First-principles data

## an O vacancy near the interface of amorphous Al2O3 on bixbyite In2O3(001), 0.1 Å into the amorphous Al2O3 from interface 1
r2SCAN results
remark: one site in one model; a metastable level in HSE06; includes a wider rearrangement of the stack; the same calculation in HSE06 missed its lab check
+1/0 transition level above the VBM of bixbyite In2O3: 1.47 eV